crystal  symmetry  method  R at λ = 450 nm [%]  R at λ = 550 nm [%]  R at λ = 633 nm [%]  R at λ = 650 nm [%]
Au1 Bi2  No. 164  r²SCAN+rVV10  83  84  80  81
Zn5Ga4Al2  C2/m  r²SCAN  84  82  83  83
Ir1 Mo1 Rh1 Ru1  No. 47  r²SCAN  70  69  70  70
CsCl-type YIr  -  r²SCAN  28  58  69  69